Task: estimate the PBEsol + Landauer transport result for Si at the Σ5 symmetric tilt GB in bcc Mo with boundary plane (310) and tilt axis [001] (substituting for Mo, 6.37 solute atoms per nm²) (remark: the same calculation in r2SCAN missed its lab check on pure metals' clean boundaries; the solute changed the boundary's structure).
Answer: change in specific resistance relative to the clean grain boundary 0.515 fΩ m², RA 1.15 fΩ m², mean probability of electron backscattering at the interface 59.3 % and Landauer conductance divided by cross-sectional area 0.5150 ×10¹⁵ S/m²

Q: What does LAK + Landauer transport give for Ni at the (10-12)[1-210] symmetric tilt grain boundary in hcp Ru (substituting for Ru, 2.92 solute atoms per nm²) (remark: the same calculation in r2SCAN missed its lab check on pure metals' clean boundaries; may not be converged)?
A: The change in specific resistance relative to the clean grain boundary is -0.045 fΩ m², the RA is 0.505 fΩ m², the mean probability of electron backscattering at the interface is 46.9 % and the Landauer conductance divided by cross-sectional area is 0.9275 ×10¹⁵ S/m².

Task: estimate the r2SCAN + Landauer transport result for Co impurity at the fcc Cu Σ9 (221)[11̄0] symmetric tilt GB (substituting for Cu, 5.21 solute atoms per nm²) (remark: this method missed its lab check on pure metals' clean boundaries; the solute hardly binds there; the solute's site lies off the boundary plane; what a magnetic solute adds depends strongly on the functional).
Answer: change in specific resistance relative to the clean grain boundary 0.16 fΩ m², RA 0.408 fΩ m², mean probability of electron backscattering at the interface 31.7 % and Landauer conductance divided by cross-sectional area 0.7778 ×10¹⁵ S/m²